Calculated properties

[RPBE//rev-vdW-DF2] decomposition of adsorbed CHCCCHCHC to adsorbed CCHCHC and adsorbed CHC on the Rh(211) surface: forward activation barrier from the adsorbed reactant = 1.32 eV
[PBEsol + Boltzmann transport with a constant mean free path] Cu₂TlSe₂ [I4/mmm], r2SCAN structure (remark: the same calculation in r2SCAN missed its lab check; so anisotropic that a polycrystal's value can lie far from the mean): single-band carrier concentration at 295 K from the absolute value of the mean R_H = 2.46 ×10²² cm⁻³, Hall mobility at 295 K divided by the mean free path in nm = 1.15 cm2/V·s
[HSE06 hybrid DFT] baddeleyite-type hafnium dioxide, In-on-Hf substitution (In_Hf), charge +1, spin 1, about C1 symmetry, nucleus: In with 7 O at 2.08 to 2.50 Å, part of the defect, 2.21 Å from the atom with the most spin (remark: a lower, rearranged state exists; the isotropic part lacks core polarization): smallest-magnitude principal value of the ¹¹⁵In hyperfine tensor = -102 MHz, A(¹¹⁵In) principal value (second largest in magnitude) = -106 MHz, largest-magnitude principal value of the ¹¹⁵In hyperfine tensor = -108 MHz
[r2SCAN on r2SCAN+rVV10 geometries] clean NiAl(110) surface, surface Ni atom (bonded to H, 6 Al and 4 Ni; 0.1 Å below the adsorbate-free surface's top heavy atom; one of 2 alike) beside reacted H2Se (split into Se (on Al and Ni) and 2 × H (on Ni)), coverage 1.08 per nm² (remark: other products may be lower): net Bader charge of the nickel atom in the ground state = -1.38 e, Bader atomic charge q(Ni) in the core-hole final state, hole charge counted = -0.62 e
[HSE06-D3(BJ)//r2SCAN+rVV10] 2×1 reconstruction of the clean Si(001) surface, reaction GeH4(g) → GeH3* + H* (dissociative adsorption; GeH3 goes to the P atom and H to the Si atom) at the two atoms of one dimer (bare Si and bare P), 2.36 nm² cell (remark: r2SCAN+rVV10 missed its lab check on barriers; its electronic state is in doubt): forward reaction barrier from the adsorbed state = 0.28 eV, E_TS relative to separated reactants = 0.11 eV, reverse barrier = 1.83 eV, effective energy barrier (largest climb from any state to any later state on the path) = 0.28 eV
[ωB97M-V//ωB97X-D3(BJ)] gaseous HfCp2Br, name: bromobis(cyclopentadienyl)hafnium: contribution of hafnium 5d atomic orbitals to the molecular orbital that loses an electron on vertical ionization = 70 %, contribution of hafnium 6s atomic orbitals to the molecular orbital that loses an electron on vertical ionization = 13 %, contribution of carbon 2p atomic orbitals to the molecular orbital that loses an electron on vertical ionization = 12 %, residual weight of the vertically ionized orbital after projecting out the occupied free-atom shells = 5 %, root-mean-square radius of the orbital emptied on vertical ionisation = 1.7 Å
[RPBE ΔSCF on r2SCAN+rVV10 geometries] bare (111)-oriented iridium surface, N atom (bonded to H and 2 C, and to Ir of the surface) of intact adsorbed pyrrole, coverage 0.98 per nm² (remark: its lab check passed, but had no case like this): nitrogen 1s electron binding energy below the Fermi level after calibration against a single experimental peak = 400.30 eV
[RPBE//rev-vdW-DF2] Ta(NH2)Cp(CO)3 adsorbed on N-terminated ε-TaN(10-11) (remark: the same calculation in rev-vdW-DF2 missed its lab check): energy of formation from Ta(s), CH₄(g), H₂O(g), NH₃(g) and H₂(g) = 9.94 eV